Computed values

When an O atom (bonded to 1 In, 1 Ga and 1 Zn at 1.84 to 2.16 Å) in amorphous phase of In-Ga-Zn-O with 1:3:2 cation stoichiometry (defect-free, quenched sample 2) is calculated with r²SCAN (remark: such values missed their lab check; a learned potential made the glass), the quadrupole coupling C_Q of ¹⁷O is 5.28 MHz and the field-gradient asymmetry η is 0.46. We ran scalar-relativistic r2SCAN on a two-atom system of uncharged Na and Ga in free space (lowest electronic state found) and found that its highest occupied orbital energy (1.6 Å apart) is -3.43 eV, its highest occupied orbital energy (1.8 Å apart) is -3.26 eV, its highest occupied orbital energy (2 Å apart) is -3.47 eV, its highest occupied orbital energy (2.2 Å apart) is -3.24 eV, its highest occupied orbital energy (2.4 Å apart) is -3.06 eV and its highest occupied orbital energy (2.6 Å apart) is -2.93 eV. We ran rev-vdW-DF2 on the reaction Mo((CH3)3CN)2(N(CH3)2)2(g) + 6 H2(g) → Mo(s) + 2 CH3NCH2(g) + N2(g) + 8 CH4(g) (remark: this method missed its lab check, putting depositions too far uphill) and found that its electronic reaction energy is -2.62 eV, its reaction free energy with each gas at 1 bar (200 °C) is -5.50 eV, its reaction free energy with each gas at 1 bar (300 °C) is -6.17 eV and its reaction free energy with each gas at 1 bar (400 °C) is -6.81 eV. When a two-atom system of uncharged Br and Ta in free space (lowest electronic state found, head-on collision, by centre-of-mass energy) is calculated with scalar-relativistic CCSD(T) (remark: not checked against measurements; lacks spin-orbit coupling, which matters here), the distance of closest approach (at 30 eV) is 1.436 Å and the distance of closest approach (at 100 eV) is 1.166 Å. We ran r2SCAN+rVV10 on tetrakis(tert-butoxo)hafnium adsorbed on a full inhibitor layer of 3-hexyne (bound by hexyne → C6H9* + ½ H2; 3.4 per nm²) on clean W(110) (1.48 nm² cell) and found that its shortest distance from the molecule's H to an inhibitor's H is 2.08 Å, its height of the precursor's Hf above the undisturbed layer's top heavy atom is 3.8 Å and its net Bader charge of the adsorbed molecule is 0.01 e. When the solution-phase equilibrium C2H8N2 + [Cu(H2O)6]²⁺ ⇌ [Cu(C2H8N2)(H2O)3]²⁺ + 3 H2O (solvent: water) (ligand, in any protonation state: ethylenediamine) is calculated with ωB97M-V/C-PCM//B3LYP-D4 with no outer waters (remark: the same calculation in ωB97M-V/SMD missed its lab check), the log10 of the binding constant at 25 °C is 20.0. When gaseous RuCl2(OH) (name: dichloro(hydroxo)ruthenium) is calculated with r2SCAN-D4//ωB97X-D3(BJ) (remark: a ground state's spin is unsure), the electronic energy of the doublet relative to the quartet is 0.26 eV. We ran HSE06 on r2SCAN geometries on an O atom (bonded to 1 In, 1 Ga and 1 Zn; 3.45 Å from the defect) at interstitial H (charge -1; as a hydroxyl; nearest metals Zn at 2.5 Å, Zn at 2.6 Å, In at 2.7 Å, In at 2.8 Å and Zn at 2.9 Å) in amorphous phase of In-Ga-Zn-O with 1:1:4 cation stoichiometry (remark: such values missed their lab check; a learned potential made the glass; it may ionize in a larger cell; metals trap two of the electrons, and in HSE06 such forms are almost never as stable as charge +1) and found that its quadrupole coupling C_Q of ¹⁷O is -4.27 MHz. When an O atom (neighbours In at 2.10 Å (which has 5 O), Zn at 2.15 Å (4 O), In at 2.15 Å (5 O), In at 2.19 Å (6 O); 2.65 Å from the defect) at an O vacancy holding one H (charge +1; as H on metal; the missing O was bonded to 3 In and 1 Ga; nearest metals In at 2.2 Å, In at 2.3 Å, Zn at 2.8 Å, In at 2.8 Å and Ga at 3.3 Å) in amorphous phase of In-Ga-Zn-O with 4:1:1 cation stoichiometry is calculated with LAK on r2SCAN geometries (remark: such values missed their lab check; a learned potential made the glass), the quadrupole coupling C_Q of ¹⁷O is -2.38 MHz and the field-gradient asymmetry η is 0.44. We ran HSE06 on r2SCAN geometries on a Zn atom (bonded to 4 O; 2.40 Å from the defect) at an O vacancy (charge 0; the missing O was bonded to 2 In and 2 Zn; nearest metals Zn at 1.7 Å, In at 1.8 Å, In at 2.0 Å, Zn at 2.4 Å and Zn at 3.1 Å) in amorphous phase of In-Ga-Zn-O with 5:1:6 cation stoichiometry (remark: such values missed their lab check; a learned potential made the glass) and found that its quadrupole coupling C_Q of ⁶⁷Zn is 44.5 MHz. When a Si DB (back bonds: 2 Ge, 1 O) near the HfO2/SiO2/Si0.75Ge0.25(001) interface (Si0.75Ge0.25 pseudomorphic to Si) (0.4 Å into the Si0.75Ge0.25 from interface 4, the lower (001) face of Si0.75Ge0.25 against SiO2, total charge 0, reaction: among the atoms of Si• + H2S, a step that breaks Hf-S and forms Si-S and Hf-H) is calculated with LC-ωPBE (remark: one path at one site in one model; a more direct path may be much lower; not checked against measurements), the forward barrier is 0.91 eV and the reverse barrier is 0.31 eV. When the aqueous cleavage of the Si-C bond of Si(CH2SiH3)2(OH)-CH2SiH3 (a cluster model of SiC or SiCO) by acid hydrolysis with H3O⁺ (3 further explicit waters, etchant at 1 mol/L, dissociative path) is calculated with PBE0-D3(BJ)/SMD//B3LYP-D4 (remark: this method missed its lab check; probably too high, as the hydronium must stay beside the bond), the Gibbs energy barrier at 25 °C (largest rise from the reactants or any minimum reached first) is 148.9 kJ/mol and the log10 of the Eyring rate per bond in s⁻¹ (25 °C, 1 mol/L of etchant) is -13.3. We ran ωB97M-V//ωB97X-D3(BJ) on the reaction TaCl5(CO)(g) → TaCl5(g) + CO(g) (remark: not checked against measurements) and found that its bond dissociation energy at 0 K is 0.37 eV. We ran PBEsol on the tetragonal P42/nmc phase of Hf0.5Zr0.5O2 with V substituting on 12.5% of the cation sublattice, charge-balanced by vacancies on 3.12% of the cation sites (stress-free, one quasi-random Zr14Hf13V4O64 cell) (remark: the same calculation in r2SCAN+rVV10 missed its lab check; the tetragonal cell is distorted, and is tetragonal only on average) and found that its energy relative to the polar Pca21 phase is -24.9 meV per formula unit. When thermal ALD of CuAl2 on Al-terminated θ-CuAl2(001) from [CuCl]3, then Al(CH3)3 (doses: 10 Pa for 2 s then 100 Pa for 10 s, with 5 s purges) is calculated with a mean-field microkinetic model on rev-vdW-DF2 (worse than guessing on published processes) (remark: this model missed its lab check; growth from the precursor alone may be false; saturation is unsure, as dense layers rebuild the surface; growth, off the film's composition, with solid C favoured; the co-reactant alone keeps depositing its own metal), the net Al growth per cycle (400 °C) is 3.3 atoms/nm² and the net Cu growth per cycle (400 °C) is 0.23 atoms/nm². We ran PBEsol on the band of the bend of GeH bonded to Ge and two Si (4 modes per cell) at the reacting site before the step H* + H* → H2(g) (at the two atoms of one dimer (Ge-H and Ge-H)) on otherwise clean Si(001)-2×1 (2.4 nm² cell) (remark: not checked against measurements) and found that its infrared intensity (per cell, field normal to the surface) is 0.1 km/mol. When interstitial B in Au (Fm-3m) is calculated with PBEsol (remark: not checked against measurements), the formation energy relative to that of B's most stable site is 0.00 eV. When the reaction (EtCp)* → cyclo[C(CHCH3)CHCHCHCH]* + H* on Rh(211) is calculated with harmonic transition-state theory on r2SCAN+rVV10//rev-vdW-DF2 (remark: the same calculation in rev-vdW-DF2 missed its lab check on barriers; the slab's lower magnetic state isn't used), the log10 of the forward rate constant in s⁻¹ (200 °C) is 10.5, the log10 of the forward rate constant in s⁻¹ (300 °C) is 10.9, the log10 of the forward rate constant in s⁻¹ (400 °C) is 11.2 and the log10 of the backward rate constant in s⁻¹ (300 °C, per site at unit coverages) is 5.7. When a 3-layer stack of InSe in AbbA CaaC AccA stacking (sites lettered from the bottom, anions in capitals) is calculated with HSE06-D3(BJ) on r2SCAN+rVV10 geometries (remark: not checked against measurements), the electrostatic potential step (vacuum above minus below) is -1.4 mV and the out-of-plane 2D polarization (positive upward) is -0.012 pC/m. When V_O+NH near the interface of amorphous Al2O3 on amorphous InGaZn4O7 (0.1 Å into the amorphous Al2O3 from interface 1) is calculated with r²SCAN (remark: one site in one model; shallow levels aren't counted; the passivant doesn't stay bonded at the defect; includes a wider rearrangement of the stack), the stable charge with the Fermi level at the VBM of amorphous InGaZn4O7 is 2 e and the stable charge with the Fermi level at the CBM of amorphous InGaZn4O7 is 0.00 e. When sphalerite-type AlN with Zn and Ta occupying 16.7% and 8.33% of the cation sublattice, respectively (stress-free, one quasi-random Al36Zn8Ta4N48 cell) is calculated with PBEsol (remark: not checked against measurements), the energy relative to the wurtzite phase is 82.2 meV per formula unit. When one Xe atom in sp²-bonded amorphous phase of BN (at one cell's lowest site, centred 2.71 Å from the nearest atom of the undisturbed glass, closest contact Xe to N 3.07 Å) is calculated with PBE0-D3(BJ) on r2SCAN+rVV10 geometries (remark: not checked against measurements; the glass is a bond-switching model), the solution energy (from the free gas, negative if bound) is 0.70 eV. When the reaction YCl3(TMEDA)* + 3 H* (on O) → Y vacancy holding 3 H + YCl3(TMEDA)(g) (TMEDA = tetramethylethylenediamine) at a top Y atom (originally bonded to 5 O) on clean Y2O3(111) surface of the bixbyite phase (1.94 nm² cell) is calculated with HSE06-D3(BJ)//r2SCAN+rVV10 (remark: not checked against measurements; a state may be metastable), the desorption energy of the etch product is 4.67 eV. When Al(MeCp)(CH3)2 adsorbed on Al/Sc-terminated Al3Sc(111) is calculated with detailed balance with unit sticking on r2SCAN+rVV10//rev-vdW-DF2 (remark: the same calculation in rev-vdW-DF2 missed its lab check on binding energies; some starts fell apart, so it may be short-lived), the log10 of the desorption rate constant in s⁻¹ (200 °C) is 2.8, the log10 of the desorption rate constant in s⁻¹ (300 °C) is 5.6 and the log10 of the desorption rate constant in s⁻¹ (400 °C) is 7.5. We ran ωB97X-D3(BJ) on gaseous Mo(OH)4 (name: tetrahydroxomolybdenum) and found that its zero-point energy is 1.450 eV. When tricarbonyl(cycloheptatriene)molybdenum adsorbed on a full inhibitor layer of acetic acid (bound by AcOH + OH* → C2H3O2* + H2O; 3.4 per nm²), less one molecule per cell, on amorphous SiO2 with 4.1 OH per nm² (1.45 nm² cell) is calculated with rev-vdW-DF2//r2SCAN+rVV10 (remark: not checked against measurements; one patch of a glass that a learned potential made; the slab has a lower form), the molecular adsorption energy (negative if bound) is -0.69 eV. We ran PBEsol ΔSCF on r2SCAN+rVV10 geometries on a surface Ru atom (bonded to 9 Ru, and to O of the adsorbate; 1.1 Å below the adsorbate-free surface's top heavy atom) beside intact adsorbed AlMe2(OiPr) on Ru(0001)-(2×2) with 0.25 ML of O in hcp sites (coverage 0.99 per nm²) (remark: its lab check passed, but had no case like this) and found that its core-level Ru 3d5/2 binding energy (from the Fermi level, calibrated to one measured line) is 279.81 eV and its core-level Ru 3d5/2 binding-energy shift (relative to the substrate's own line) is -0.19 eV. When dissociative electron capture by gaseous SFCl to give SF + Cl⁻ is calculated with PBE0-D3(BJ)//ωB97X-D3(BJ) (remark: not checked against measurements), the thermochemical threshold energy at 0 K is -0.68 eV. We ran optB86b-vdW on r2SCAN geometries on W migration by the vacancy mechanism in NbC (Fm-3m) (on Nb's site, paired with a vacancy of Nb, rich limits set by the pure elements or spontaneous vacancies, ignoring other compounds) (remark: the same calculation in r2SCAN missed its lab check; diffusion in real samples may be far faster) and found that its activation energy of diffusion with equilibrium vacancies (Nb-rich) is 8.13 eV and its activation energy of diffusion with equilibrium vacancies (C-rich) is 8.01 eV. When gaseous Nb(O)Me⁻ (quartet, anion of: methyloxoniobium) is calculated with ωB97X-D3(BJ) (remark: a ground state's spin is unsure), the zero-point energy is 0.967 eV, the lowest harmonic wavenumber is 108 cm-1 and the highest harmonic wavenumber is 3076 cm-1. When near-interface oxygen vacancy in a-Al2O3/a-SiO2 (5.9 Å into the amorphous SiO2 from interface 1, at a site bonded to 2 Si) is calculated with HSE06 (remark: one site in one model), the net spin moment (charge state -2) is 0.00 μB and the shortest distance across the vacancy, Si-Si (charge state -2) is 6.46 Å. We ran PBEsol on Al substituting for Ni at the (101) twin boundary in MnP-type NiSi (one solute atom per 1.01 nm²) (remark: not checked against measurements; the solute relaxes over 1 Å off that site) and found that its segregation energy from a substitutional site in bulk NiSi (negative if bound) (most stable site) is -1.71 eV.